{"formula": "Ti2MoMn", "sg": "P2/m", "xc": "DFT-PBE", "ρ_calc [g/cm^3]": 7.002, "average nearest-neighbour interatomic distance [Å]": 2.568, "a [Å]": 2.776, "b-axis length [Å]": 4.148, "lattice constant c [Å]": 5.134, "lattice angle β of the conventional cell [deg]": 98.34}